Computed values

PBEsol run on Ba2MgZn3Ga4 (space group P-4m2) finished: density of states within about 0.4 eV of the Fermi level = 0.528 states/eV per atom
HSE06 run on GaAl4P4As (space group Imm2), (100)-oriented surface, 7.8 Å film finished: ionization energy = 6.1 eV
WC run on YAM (space group P21/c), neutral oxygen monovacancy (V(O)) (site 4 of 9), 60-atom cell, from the pure elements (remark: doubtful: it includes the strain energy of another functional's geometry) finished: formation energy = 6.1 eV
PBEsol run on rock salt potassium chloride, oxygen incorporated on the chlorine sublattice (O(Cl)), 25% O finished: computed widest gap near the Fermi level = 3.409 eV, computed gap between filled and empty levels = 0.000 eV; vs measured: undoped KCl (rocksalt, Fm-3m): band gap = 8.4 eV